Ni2HfSi2 (I4/mmm, No. 139) / PET-OMat-S (machine-learned potential) / E_form: -0.76 eV/atom
GaScO3 (R32, No. 155) / r2SCAN (remark: doubtful: it includes the strain energy of another functional's geometry) / E_form: -2.93 eV/atom